| Formula | Space group | System | Functional | Remark | Result |
|---|---|---|---|---|---|
| polar orthorhombic ZrO$_{2}$ (space group Pca2₁) | - | on a (101) polar-phase template at -2% epitaxial strain, each phase in its own minimum-energy orientation | r²SCAN | not checked against measurements | shortest lattice parameter of the pseudocubic cell 4.970 angstrom; middle pseudocubic lattice parameter 5.093 angstrom; largest pseudocubic lattice parameter 5.284 angstrom |
| bare Al(111) surface | - | surface Al atom (bonded to 9 Al, and to Si of the adsorbate; 0.1 Å above the adsorbate-free surface's top heavy atom) beside the adsorbed product of the step SiCl4 → SiCl3* + Cl*, 0.91 nm⁻² coverage | r2SCAN ΔSCF on r2SCAN+rVV10 geometries | its lab check passed, but had no case like this; the product may have lower forms | Al 2p3/2 core-level binding energy relative to E$_{F}$ (calibrated against one experimental peak) 72.54 eV; binding energy offset of the aluminum 2p3/2 photoemission peak from the substrate's own peak -0.11 eV; initial-state contribution to the Al 2p3/2 core-level shift relative to the substrate peak -0.17 eV; screening component of the substrate-referenced aluminum 2p3/2 binding-energy shift 0.06 eV |
| rutile TiO$_{2}$ | P4$_{2}$/mnm, No. 136 | Ru$_{\mathrm{Ti}}$ defect, charge +1, spin 3/2, about D2h symmetry, nucleus: O with 3 Ti at 1.95 to 1.96 Å, 4.09 Å from the atom with the most spin, mean of 8 alike | HSE06 | - | ¹⁷O A-tensor eigenvalue of smallest magnitude 0.08 MHz; ¹⁷O HFC principal value A$_{ii}$ (second largest in magnitude) 0.11 MHz; ¹⁷O HFC principal value A$_{ii}$ (greatest in magnitude) -0.67 MHz; core-polarization contribution to the ¹⁷O isotropic hyperfine coupling constant 0.11 MHz |
| reaction 11/3 Al(CH3CH(CH2)CH3)3(g) + 1/2 [NiCl2]2(g) → NiAl3(s) + 2/3 AlCl3(g) + 11 CH3C(CH2)CH3(g) + 11/2 H2(g) | - | - | RPBE//rev-vdW-DF2 | this method missed its lab check, putting depositions too far uphill | electronic contribution to the reaction energy 0.91 eV; Δ$_{r}$G at 200 °C, p$_{i}$ = 1 bar for every gas -9.57 eV; Δ$_{r}$G at 300 °C, p$_{i}$ = 1 bar for every gas -11.43 eV; Δ$_{r}$G at 400 °C, p$_{i}$ = 1 bar for every gas -13.28 eV |
| Pt | Fm$\bar{3}$m, No. 225 | cobalt impurity atom on the (111) facet, unreconstructed stepped (332) surface, 12.8 Å wide terraces, close-packed B steps with triangular microfacets, one first-layer Pt at the terrace center replaced by Co every 8.3 Å parallel to the step | PBEsol | - | Co magnetic moment 2.1 μB |
| In-Zn-O in the amorphous phase (In:Zn at. ratio 2:1) | - | O atom (bonded to 2 In and 2 Zn; 3.26 Å from the defect) at interstitial H (charge +1; as a hydroxyl; nearest metals Zn at 2.3 Å, Zn at 2.4 Å, In at 2.7 Å, Zn at 2.9 Å and In at 2.9 Å) | HSE06 on r2SCAN geometries | such values missed their lab check; a learned potential made the glass | nuclear quadrupole coupling constant C_Q of ¹⁷O -1.83 MHz |
| Si(100)-(2×1), with one Cl on each dimer atom | - | etch step (*Si)2(*SiCl)SiCl + H2O(g) → (*Si)2SiCl(OH) + *SiHCl (H2O breaking the Si-Si dimer bond), 1.18 nm² cell | rev-vdW-DF2//r2SCAN+rVV10 | not checked against measurements | adsorption energy ΔE$_{ads}$ of the unreacted species (more negative = more strongly bound) -0.34 eV |
| hydroxylated m-HfO$_{2}$($\bar{1}$11) with terminal and bridging OH coverages of 2.3 and 2.3 nm⁻² | - | surface O atom (bonded to 3 Hf, and to Zr of the adsorbate; 1.4 Å below the adsorbate-free surface's top heavy atom) beside the adsorbed product of the step O-H* + O-Zr(NMe2)3* → (O)2Zr(NMe2)2* + HNMe2 (earlier: Zr(NMe2)4 binds at O-H and loses NMe2 as HNMe2), 0.76 nm⁻² coverage | r2SCAN+rVV10 | the product may have lower forms | d$_{min}$(O–Hf) 2.08 angstrom; maximum bond distance r$_{max}$(O–Hf) 2.28 angstrom; d(O–Zr_ads) 2.59 angstrom |
| HfZrO$_{4}$ | Pc, No. 7 | Ga$_{\mathrm{Hf}}$–La$_{\mathrm{Hf}}$ center, polar orthorhombic phase, Hf and Zr in alternate (001) planes, charge -1, spin 1/2, about C1 symmetry, nucleus: Zr with 7 O at 2.05 to 2.32 Å, 2.15 Å from the atom with the most spin | HSE06 | this charge is never the stable one; the isotropic part lacks core polarization | axial hyperfine parameter b of ⁹¹Zr (defined by A∥ = a + 2b) -3.82 MHz |
| gaseous RhCp(PF3) | - | name: (cyclopentadienyl)(trifluorophosphine)rhodium | binary-encounter-Bethe (BEB) theory on G0W0 levels//ωB97X-D3(BJ) | not checked against measurements; a ground state's spin is unsure | electron-impact TICS at 8 eV 0.226 Å²; electron-impact TICS at 10 eV 1.14 Å²; electron-impact TICS at 12 eV 2.56 Å²; electron-impact TICS at 15 eV 4.92 Å²; electron-impact TICS at 20 eV 9.57 Å²; electron-impact TICS at 30 eV 16.9 Å² |
| MgO | Fm-3m | F on O's site next to Ga on Mg's site, in its lowest form at each charge | DD-r2SCAN | the pair may not be bound; not checked against measurements | relaxation volume at charge +2, Fermi level at the top of the valence band 3.2 Å³; relaxation volume in charge state +2 with the Fermi level at the conduction band minimum 23.9 Å³; (dE_f/dε_∥)_min over orientations, (001) biaxial strain, tension positive, q = +2, E$_{F}$ = E$_{VBM}$ -64 meV/%; max. slope of formation energy vs. (001) biaxial tensile strain across orientational variants of the defect, q = +2, E$_{F}$ = VBM -23 meV/%; strain derivative of the defect formation energy for uniaxial stress along [110] (tensile strain positive), charge state +2, E$_{F}$ at the VBM, minimum over defect orientations -30 meV/%; formation energy change per unit tensile strain under [110] uniaxial stress, highest value over orientations, q = +2, E$_{F}$ at the valence band maximum -11 meV/% |
| one lead atom on free-standing monolayer 1H-MoSe$_{2}$ with oxygen in place of one selenium of the upper face | - | at the transition state for crossing the sheet | r2SCAN+rVV10 | - | z (mid-plane of the sheet = 0) -1.67 angstrom; net Bader charge of Pb 0.66 e; Hirshfeld-partitioned spin magnetization on Pb 0.17 μB; spin moment of the whole cell (N↑ − N↓) 0.0 μB; minimum Pb–Se distance 2.52 angstrom; minimum Pb–Mo distance 2.72 angstrom |
| wurtzite GaN (0001) film sandwiched between short-circuited NbO$_{2}$-terminated SrNbO$_{3}$(001) electrodes | - | 8 cation monolayers thick, cubic perovskite SrNbO$_{3}$ strained to fit the film, single domain | RPBE on r2SCAN+rVV10 geometries | not checked against measurements; an interface reacted; sensitive to the k-mesh | electric field in the film perpendicular to the interfaces (positive in the polarisation direction) 1.0 MV/cm |
| second transition state in the aqueous oxidation of the Si-Ge bond of SiH2(OH)-GeH3 (a cluster model of SiGe) by H2O2 with HF | - | 3 further explicit waters, etchant at 1 mol/L, its parts already together, multistep oxidation; at this point: Ge-O forms, Si-Ge breaks, O-O breaks and 3 H transfers | ωB97M-V/SMD//B3LYP-D4 | - | bond order (Wiberg) of the Si–Ge linkage to the departing fragment 0.72; intrinsic atomic orbital partial charge on the central silicon atom 1.01 e; partial charge on the leaving germanium from intrinsic atomic orbital analysis 0.12 e |
| oxygen-vacancy–nitrogen complex near the interface of an amorphous Al$_{2}$O$_{3}$ film on amorphous InGaZnO$_{4}$ | - | z = 2.4 Å into amorphous InGaZnO$_{4}$, with z = 0 at interface 1 | r²SCAN | one site in one model; a nearby site is lower; a lower state of another sort isn't counted; a lower structure may be missing; includes a wider rearrangement of the stack; not checked against measurements | DFT reaction energy of passivation against N$_{2}$ molecules, E$_{F}$ at mid-gap in amorphous InGaZnO$_{4}$ (negative values exothermic) -0.09 eV; passivation reaction energy with NH$_{3}$ as source and 3/2 H$_{2}$ as by-product, E$_{F}$ at mid-gap of amorphous InGaZnO$_{4}$ (negative if exothermic) 0.90 eV |
| pristine Cu(111) surface | - | reaction Me* → CH2* + H* (ligand's decomposition on a metal; following CH4 → Me* + H), A = 0.88 nm² per surface cell | r2SCAN+rVV10 | - | TS bond length of the C–H bond that is cleaved 1.82 angstrom; lower bound on the imaginary frequency of the transition state 982 cm-1 |
| gaseous AlH3(NEtMe2) | - | name: (ethyldimethylamine)trihydridoaluminium (DMEAA) | binary-encounter-Bethe (BEB) theory on G0W0 levels//ωB97X-D3(BJ) | not checked against measurements | electron-impact TICS at 70 eV 18.3 Å²; electron-impact TICS at 100 eV 17.5 Å²; electron-impact TICS at 200 eV 13.6 Å²; electron-impact TICS at 500 eV 7.83 Å²; electron-impact TICS at 1000 eV 4.71 Å² |
| one O2 molecule on free-standing graphene with a divacancy | - | - | RPBE-D3(0) on r2SCAN+rVV10 geometries | r2SCAN+rVV10 missed its lab check on the few such cases measured; bonds of the sheet break open; one such state, which may not be the lowest | dissociative chemisorption energy relative to the free gas molecule -6.98 eV |
| H-covered 4H-SiC(0001) with one adatom bound to each topmost Si | - | etch step (*C)3Si• + BCl3(g) → (*C)3SiCl + BCl2(g) (the dangling bond taking Cl from BCl3), simulation cell of 0.98 nm² | r2SCAN+rVV10 | not checked against measurements; on the hexagonally stacked one of this polytype's two terraces | adsorption energy ΔE$_{ads}$ of the unreacted species (more negative = more strongly bound) -0.30 eV; net energy change from isolated reactants to isolated products 0.18 eV; adsorbed product complex energy with respect to the isolated reactants -0.07 eV; desorption energy of the gas-phase product 0.25 eV |
| α-cristobalite SiO$_{2}$(101) with a single-silanol surface concentration of 4.9 × 10¹⁴ cm⁻² | - | reaction O-WF5* + tBuOH → O-WF4(OtBu)* + HF (co-reactant's ligand exchange; following O-H* + WF6 → O-WF5* + HF; the grafted W is bonded to one O of the surface), in-plane supercell area of 1.63 nm² | HSE06-D3(BJ)//r2SCAN+rVV10 with a ωB97M-V cluster correction | r2SCAN+rVV10 missed its lab check on barriers; a higher saddle may lie on the way | E$_{a}$ (from the adsorbed state) 1.25 eV; barrier height measured from the separated reactants 0.25 eV; E$_{a}$,rev (from adsorbed products) 0.84 eV |
| reaction Ru(CH2CHCH2)2(cod)* → Ru(cyclo[CCH2CH2CHCHCH2CH2CH])(CH2CHCH2)2* + H* on Ru(0001) precovered with 7.5 O per nm² | - | 1.59 nm² cell, cod: 1,5-cyclooctadiene | optB88-vdW//rev-vdW-DF2 | the same calculation in rev-vdW-DF2 missed its lab check on clean surfaces' barriers; the barrier may be too high, as the path starts above the reactants' lowest state | transition-state energy relative to the adsorbed reactant 1.47 eV; difference in gas-referenced transition-state energy between the covered and clean surfaces (covered − clean) 0.42 eV |
| clean gold (111) surface | - | ordered monolayer of the amine C12H27N (R-NH2 → RNH2*, R = dodecyl), 2-molecule cell, 3.92 molecules/nm² | r2SCAN+rVV10 on rev-vdW-DF2 geometries | this kind of calculation missed its lab check; such changes were mostly too negative; without the herringbone reconstruction | work function change upon coating -2.51 eV |
| hydroxylated α-Al$_{2}$O$_{3}$(0001) with 5.1 μ1-OH and 5.1 μ-OH per nm² | - | etch step *Al + *OH + HBr(g) → *Al-Br + H2O(g) (HBr turning OH into H2O), simulation cell of 1.37 nm² | r2SCAN+rVV10 | not checked against measurements | ΔE$_{rxn}$ (separated reactants → separated products, best site found) -0.34 eV |
| TiSi$_{2}$ | Fddd, No. 70 | unsupported (010) film with a thickness of 0.62 nm, made, a < b < c, 9 atomic layers thick, both surfaces Si-terminated and cut 0.72 Å above the next Ti layer, ordered F adlayer of 4.9 atoms/nm² on the top surface | r²SCAN | - | F height above the topmost atom of the film 1.33 angstrom; minimum distance between adsorbed F and its nearest Ti neighbor 1.80 angstrom |
| NbAl$_{3}$ | I4/mmm, No. 139 | D0₂₂, uniaxial deformation normal to (100) with the transverse lattice clamped | r²SCAN | not checked against measurements; approximate; only a few wavevectors were tested | ideal strength (true stress, limited by phonon instability) 29.9 GPa; tensile ε$_{eng}$ at instability onset 17.9 % |
| CHOH adsorbed on RuAl(110) exposing both Al and Ru atoms | - | - | rev-vdW-DF2 | - | net Bader charge of the adsorbate -0.70 e; ΔΦ (after minus before adsorption) at one adsorbate per 1.01 nm² -0.35 eV; highest unscaled harmonic adsorbate frequency ω$_{max}$ 3497 cm-1 |
| amorphous In-Ga oxide (In:Ga = 1:1) | - | Ga atom (bonded to 5 O at 1.89 to 2.15 Å), defect-free, quenched sample 8 | LAK on r2SCAN geometries | such values missed their lab check; a learned potential made the glass; the sign means little, as η is near 1 | NQCC C_Q for Ga-71 15.3 MHz |
| MoS2 | - | recoiling Mo atom, 2H polytype, bonded to 6 S, 150-atom cell at 0 K, at r2SCAN+rVV10's lattice, kicked along [-0.32 1 -0.68 -0.47], 16° from pointing at a bonded neighbour, on a line that passes 0.7 Å from the S atom 2.3 Å ahead, one trajectory after a recoil of 22.6 eV | r2SCAN molecular dynamics | - | final N$_{vac}$(Mo) 0.00; final N$_{vac}$(S) 1; residual misplaced atom count (interstitial, shifted or anti-site) 1; N$_{repl}$ (same-species replacements) 0.00; final PKA distance d$_{final}$ from its starting site 0.1 angstrom |
| Ge (Fd-3m) doped with 1.56 at.% substitutional V (6.8×10²⁰ cm⁻³) | - | periodic neutral impurities, r2SCAN lattice of the undoped host, spin-orbit coupling neglected, conduction band minimum taken at the L point | TASK on r2SCAN geometries | not checked against measurements | free-hole count per dopant 1 |
| amorphous InGaZnO$_{4}$ with a surface OH density of 6.9 nm⁻² | - | band of the bend of OH bonded to Ga and In (the highest in wavenumber of 3 such; 2 modes per cell) at the reacting site after the step O-H* + MoO2Cl2 → O-MoO2Cl* + HCl, in-plane cell area of 1.2 nm² | PBEsol | not checked against measurements; one small patch, and a learned potential made the glass; the product may have lower forms; rough, from few k-points | in-plane infrared intensity I$_{x}$ + I$_{y}$ per cell 220 km/mol |
| zinc-blende ZnTe | - | As$_{\mathrm{Zn}}$ defect, N$_{defect}$ = 1e20 cm^-3, charge state +1, free-carrier scattering omitted | PBEsol (partly with r2SCAN force constants) + T-matrix and Boltzmann transport | the same calculation in r2SCAN missed its lab check on dopants that give free carriers; the defect's scattering is probably a little low; from a small supercell, whose images affect the defect strongly | average rate of phonon scattering by defects at 0.5 THz 0.65 ns⁻¹; average rate of phonon scattering by defects at 1 THz 38 ns⁻¹; average rate of phonon scattering by defects at 1.5 THz 48 ns⁻¹; average rate of phonon scattering by defects at 2 THz 29 ns⁻¹ |
| layered hexagonal (held flat) AlN with Ga on 8.33% of the cation sites and Lu on 8.33% of the cation sites | - | stress-free, one quasi-random Al40Ga4Lu4N48 cell | HSE06 on r2SCAN+rVV10 geometries | this method missed its lab check | calculated E$_{gap}$ (counting any defect levels) 4.04 eV |